Computed values

Crystal; Symmetry; Method; Remark; Result
rutile FeF2; P42/mnm; GGA-PBEsol; doubtful; computed widest gap near the Fermi level 1.363 eV
ordered Si2.25Ge0.75N4; P1; r2SCAN+D3(BJ); -; "computed widest gap near the Fermi level 4.635 eV; computed gap between filled and empty levels 4.635 eV"